Calculated properties

According to PBE0@PBE, the (010) surface plane of RbYCdAs₂ in Cmc2₁ (7.5 Å thick) has a CBM depth below vacuum of 2.4 eV.
According to AM05, the (112̄0) surface plane of ordered Cd₀.₅Hg₀.₅Se₀.₂₅Te₀.₇₅ in P3m1 (11.3 Å thick) has a CBM depth below vacuum of 4.1 eV.